Within HSE06, a gallium vacancy defect (Vac_Ga) in monoclinic gallium(III) oxide (Ga site surrounded by 4 O atoms averaging 1.84 Å away, m_tot(q = -1) = 2 μB, m_tot(q = -2) = 1 μB, q = -2 not in its ground-state configuration) (remark: one charge is never the lowest (negative U); the host also self-traps holes; such values missed their lab check) is found to have an emission bandwidth at 0 K for hole capture by a center of charge -2 of 0.54 eV.